Computed values

r2SCAN meta-GGA gives a regular As-As bond near the Al$_{2}$O$_{3}$/As-terminated GaAs(001) interface (1.5 Å into the GaAs from interface 2, the lower As-terminated (001) face of GaAs against Al2O3, at a site bonded to 1 Al + 1 As + 2 Ga) (remark: one site in one model; one charge is only metastable; a lower state of another sort isn't counted; a charge may be bound only by the small cell; the same calculation in HSE06 missed its lab check) a transition level above valence band of GaAs (0/-1) of 0.97 eV.

HISS gives a gallium vacancy near the interface of HfO$_{2}$ with the (110) surface of GaAs (1.1 Å into the GaAs from interface 2, the lower (110) face of GaAs against HfO2, at a site bonded to 3 As + 1 O) (remark: one site in one model; one charge is only metastable; the defect moves or rebonds away from this site; the same calculation in HSE06 missed its lab check) a transition level above valence band of GaAs (+1/0) of -0.05 eV.